First-principles data

| Formula | Symmetry | Theory | Remark | ΔH_mix relative to Ti₂CrN₃ (Immm) and Ti₂MoN₃ (Immm) [meV atom⁻¹] |
|---|---|---|---|---|
| monoclinic Ti₄CrMoN₆ | C2/m | DFT (r2SCAN) | doubtful: it includes the strain energy of another functional's geometry | -1.952 |